Simulation summary

r2SCAN+rVV10 gives monoclinic Rb4NiO4(010) (C2/m) (film thickness 6.3 Å) (remark: doubtful: it includes the strain energy of another functional's geometry) a surface energy per unit area of 0.50 J m⁻².
PBEsol+SOC gives orthorhombic TaRh(100) (Pmma) (film thickness 6.8 Å) a surface energy per unit area of 2.64 J m⁻².
WC predicts that tetragonal KAuTe2(100) (P4/mbm) (film thickness 8.0 Å) (remark: doubtful: it includes the strain energy of another functional's geometry) has a surface energy per unit area of 0.14 J m⁻².
r2SCAN meta-GGA predicts that rhombohedral Cu2Sb3(10-11) (R-3c) (film thickness 5.6 Å) (remark: doubtful: it includes the strain energy of another functional's geometry) has a surface energy per unit area of 0.37 J m⁻².
DFT (PBEsol) predicts that the (010) surface of Y6CSe5 (C2/m) (17.8 Å film) has a surface energy per unit area of 0.89 J m⁻².
r2SCAN+SOC predicts that tetragonal Hf4NbZn5(101) (P4/mmm) (film thickness 13.0 Å) (remark: doubtful: it includes the strain energy of another functional's geometry) has a surface energy per unit area of 2.08 J m⁻².
DFT (PBEsol) gives tetragonal Pd4Au5(110) (I4/mmm) (film thickness 12.0 Å) a surface energy per unit area of 1.49 J m⁻².
PET-OMAD-S (machine-learned potential) gives orthorhombic VWAsP(100) (Pmn21) (film thickness 9.8 Å) a surface energy per unit area of 2.03 J m⁻².
MACE-MPA-0+D3(BJ) (machine-learned potential) gives hexagonal Sr3NBi(11-20) (P63/mmc) (film thickness 7.2 Å) a surface energy per unit area of 0.75 J m⁻².
BLYP predicts that the (100) surface of TaPt2Ni (Pmmn) (11.0 Å film) (remark: doubtful: it includes the strain energy of another functional's geometry) has a surface energy per unit area of 1.49 J m⁻².
DFT-LDA predicts that rhombohedral CaTaN2(10-10) (R-3m) (film thickness 9.1 Å) (remark: doubtful: it includes the strain energy of another functional's geometry) has a surface energy per unit area of 2.76 J m⁻².
r2SCAN meta-GGA predicts that the (001) surface plane of cubic Al (aluminum) (P4132) (film thickness 10.4 Å) has a surface energy per unit area of 0.95 J m⁻². Experimentally, Al (Fm-3m) has a mean surface energy of 0.98 J/m² (crystal-vapor).